Computed values

Pt5Ni4Ag (P4/mmm) was studied in GGA-PBEsol, where its density of states within about 0.2 eV of the Fermi level equals 1.364 states/eV per atom, its spin polarisation near the Fermi level equals -37.10 %, its largest spin moment on one atom equals 0.660 μB, its magnetocrystalline anisotropy (positive for an easy axis) equals 0.354 meV/atom, its magnetocrystalline anisotropy per volume (positive for an easy axis) equals 4.232 MJ/m³ and its orbital moment of the most magnetic element equals 0.014 μB. cubic InCoMn2 (F-43m) (+1.2% biaxial strain in the (001) plane) was studied in GGA-PBEsol (remark: doubtful), where its density of states within about 0.2 eV of the Fermi level equals 0.612 states/eV per atom, its mean Fermi velocity equals 1.752 10⁵ m/s, its spin polarisation near the Fermi level equals 8.53 %, its largest spin moment on one atom equals 3.114 μB, its magnetocrystalline anisotropy (positive for an easy axis) equals -0.011 meV/atom and its magnetocrystalline anisotropy per volume (positive for an easy axis) equals -0.135 MJ/m³.